First-principles data

When a neutral vacancy on the C sublattice (site 3 of 3) in monoclinic V₆C₅ in C2/m (C-rich limit, 33-atom supercell) is calculated with PBEsol, the ΔEf is 1.43 eV. When a neutral vacancy on the Te sublattice in Ba₂SeTe in P4/mmm (supercell size: 32 atoms, reference: pure elements) is calculated with PBEsol (remark: doubtful), the ΔEf is 3.85 eV. When a neutral vacancy on the Cl sublattice (site 1 of 2) in barium zinc chloride BaZnCl₄ in Pbcn (supercell size: 24 atoms, reference: pure elements) is calculated with r2SCAN, the ΔEf is 4.03 eV. When a neutral vacancy on the N sublattice in magnesium zirconium nitride MgZr₃N in Pmmm (supercell size: 30 atoms, reference: pure elements) is calculated with PBEsol, the ΔEf is 4.37 eV. When a neutral vacancy on the Nb sublattice (site 2 of 2) in zirconium niobium nitride ZrNb₅N₆ in R32 (supercell size: 48 atoms, reference: pure elements) is calculated with PBEsol, the ΔEf is 1.96 eV. We ran r²SCAN+SOC on the neutral S self-interstitial in In₅Te₂SeS₂ in C2/m (supercell size: 30 atoms, reference: pure elements) and found that its ΔEf is 0.44 eV. We ran PET-OMat-S+D3(BJ) (machine-learned potential) on a neutral S vacancy in Ga2SeS in R3m (28-atom cell, from the pure elements) and found that its ΔEf is 3.14 eV. We ran r2SCAN on a neutral vacancy on the Pb sublattice (site 2 of 2) in lithium indium lead oxide LiInPb₂O₆ in R3 (supercell size: 30 atoms, reference: pure elements) and found that its ΔEf is 9.25 eV. We ran optB88-vdW on a neutral vacancy on the I sublattice in BaTeI in C2/m (supercell size: 30 atoms, reference: pure elements) (remark: doubtful: it includes the strain energy of another functional's geometry) and found that its ΔEf is 3.17 eV. We ran PET-OMat-S+D3(BJ) (machine-learned potential) on a neutral vacancy on the Zn sublattice (next to 4 S) in CdZn₃S₂Se₂ in R3m (supercell size: 32 atoms, reference: pure elements) and found that its ΔEf is 3.78 eV. We ran SevenNet-l3i5 (machine-learned potential) on the neutral P self-interstitial in Y₈Ge₃PS₄ in R3̄m (supercell size: 32 atoms, reference: pure elements) and found that its ΔEf is 0.30 eV. We ran PET-OMat-S (machine-learned potential) on a neutral vacancy on the Sb sublattice (next to 4 Ag and 2 Sn) in silver tin antimonide AgSn₄Sb₅ in I4/mmm (supercell size: 50 atoms, reference: pure elements) and found that its ΔEf is 0.09 eV. We ran r2SCAN on a neutral vacancy on the Y sublattice in YSO in Cmce (supercell size: 36 atoms, reference: pure elements) and found that its ΔEf is 10.33 eV. When neutral Zn on the Hg site (next to 3 Se and 1 Te) in Hg₂Zn₄SeTe₅ in P3m1 (supercell size: 48 atoms, reference: pure elements) is calculated with r²SCAN+SOC (remark: doubtful: it includes the strain energy of another functional's geometry), the ΔEf is -0.77 eV. When a neutral vacancy on the P sublattice in In₄PAs₃ in R3̄m (supercell size: 32 atoms, reference: pure elements) is calculated with HSE06 (remark: doubtful: it includes the strain energy of another functional's geometry), the ΔEf is -0.05 eV. We ran r2SCAN on the neutral O self-interstitial in barium lanthanum iron oxide Ba₂LaFeO₆ in Fm3̄m (supercell size: 30 atoms, reference: pure elements) (remark: not the ground state) and found that its ΔEf is 1.13 eV. When a neutral vacancy on the Ti sublattice in calcium titanium oxide Ca₂TiO₄ in Fddd (supercell size: 28 atoms, reference: pure elements) is calculated with PBEsol (remark: doubtful: the run may have ended in a false, metastable or unconverged electronic or spin state), the ΔEf is 15.39 eV. We ran HSE06 on a neutral vacancy on the Zr sublattice (next to 2 In and 10 Zr) in Zr₇In intermetallic in Fm3̄m (In-rich limit, 32-atom supercell) (remark: doubtful: it includes the strain energy of another functional's geometry) and found that its ΔEf is 2.10 eV. We ran PBEsol on the neutral S self-interstitial in Cd₈S₇Se in R3m (supercell size: 48 atoms, reference: pure elements) and found that its ΔEf is 1.60 eV. We ran PBEsol on a neutral vacancy on the Sn sublattice (4-fold site) in Sr₂Cu₄GaSn₃ intermetallic in P4̄m2 (supercell size: 30 atoms, reference: pure elements) (remark: doubtful) and found that its ΔEf is 1.86 eV. We ran HSE06 on a neutral vacancy on the Al sublattice in KAlC₂O₆ in R3̄ (supercell size: 40 atoms, reference: pure elements) (remark: doubtful: it includes the strain energy of another functional's geometry) and found that its ΔEf is 14.46 eV. When neutral Ga on the Y site in Mg₃Y₃Cu₂Ga intermetallic in P31m (supercell size: 27 atoms, reference: pure elements) is calculated with SOGGA (remark: doubtful: it includes the strain energy of another functional's geometry), the ΔEf is 1.11 eV. When a neutral vacancy on the Pd sublattice (next to 6 Ag and 6 Pd) in Pd₅Ag₄ intermetallic in I4/mmm (Ag-rich limit, 27-atom supercell) is calculated with HSE06 (remark: doubtful: it includes the strain energy of another functional's geometry), the ΔEf is 1.04 eV. When a neutral O vacancy in Pu2O2S in P-3m1 (30-atom cell, from the pure elements) is calculated with SevenNet-l3i5 (machine-learned potential), the ΔEf is 4.58 eV. When the neutral N self-interstitial in AlB₃N₄ in P4̄3m (supercell size: 32 atoms, reference: pure elements) is calculated with PBEsol, the ΔEf is 4.98 eV. We ran r²SCAN+SOC on a neutral Cu-on-Al antisite (5-fold site) in La2CuZn4Al3 in P-4m2 (30-atom cell, from the pure elements) (remark: doubtful: it includes the strain energy of another functional's geometry) and found that its ΔEf is 0.66 eV. We ran PBEsol on neutral Ta on the Ru site (site 3 of 3) in Ta₅NbW₃Ru₃ intermetallic in Pm (supercell size: 24 atoms, reference: pure elements) and found that its ΔEf is 0.77 eV. We ran r2SCAN on a neutral vacancy on the Ga sublattice (site 1 of 2) in MnRh₄NiGa₂ intermetallic in P4/mmm (supercell size: 32 atoms, reference: pure elements) and found that its ΔEf is 3.84 eV. We ran HSE06 on a neutral Pt-on-Pd antisite (next to 2 Ag, 8 Pd and 2 Pt) in PtPd6Ag in P4/mmm (32-atom cell, from the pure elements) (remark: doubtful: it includes the strain energy of another functional's geometry) and found that its ΔEf is -0.04 eV. When a neutral vacancy on the Cu sublattice (site 1 of 3) in Sr₂Cu₄Ga₃Sn intermetallic in P4̄m2 (supercell size: 30 atoms, reference: pure elements) is calculated with HSE06 (remark: doubtful: it includes the strain energy of another functional's geometry), the ΔEf is 0.55 eV. We ran r2SCAN on a neutral Mo vacancy in Ta3MoC2 in P3m1 (24-atom cell, from the pure elements) and found that its ΔEf is 3.98 eV. We ran PBEsol+D3(BJ) on neutral N at an interstitial site in Ca₃Ag₂Al₉ intermetallic in C2/m (supercell size: 28 atoms, reference: pure elements) (remark: doubtful: it includes the strain energy of another functional's geometry) and found that its ΔEf is -1.25 eV.